Simulation summary

Calculations on a polar o-phase (Pca21) HfO2 (111) film with 5 layers of metal ions and vacuum on both sides (polar axis c, with 5 H2O taken up on each face per 45 Å² cell) with r2SCAN+rVV10 (remark: not checked against measurements) yield an expansion (+) or contraction (−) of the 1–2 cation layer spacing relative to bulk (numbering starts at the face the polarization points toward) of 1.0 %, an expansion (+) or contraction (−) of the 2–3 cation layer spacing relative to bulk (numbering starts at the face the polarization points toward) of 0.8 %, an expansion (+) or contraction (−) of the 3–4 cation layer spacing relative to bulk (numbering starts at the face the polarization points toward) of 0.7 % and an expansion (+) or contraction (−) of the 4–5 cation layer spacing relative to bulk (numbering starts at the face the polarization points toward) of 0.5 %.

With r2SCAN+rVV10, we obtain for a vacuum-separated Hf0.5Zr0.5O2 (101) slab containing 7 cation planes and constructed from the nonpolar orthorhombic structure (space group Pbcn) (indexed on a 4.9 × 5.7 × 5.2 Å cell, Hf and Zr in alternate planes, bare) (remark: this method missed its lab check) a (d_1,2 − d_bulk)/d_bulk for cation planes numbered from the surface (mean over both sides of the slab) of -30.7 %, a (d_2,3 − d_bulk)/d_bulk for cation planes numbered from the surface (mean over both sides of the slab) of 14.9 % and a (d_3,4 − d_bulk)/d_bulk for cation planes numbered from the surface (mean over both sides of the slab) of -3.0 %.

Calculations on a free-standing (-101) film of 6 cation layers cut from monoclinic (P21/c) ZrO2 (bare) with r2SCAN+rVV10 (remark: this method missed its lab check) yield a (d_1,2 − d_bulk)/d_bulk for cation planes numbered from the surface (mean over both sides of the slab) of -12.6 %, a (d_2,3 − d_bulk)/d_bulk for cation planes numbered from the surface (mean over both sides of the slab) of -8.0 % and a (d_3,4 − d_bulk)/d_bulk for cation planes numbered from the surface (mean over both sides of the slab) of 3.1 %.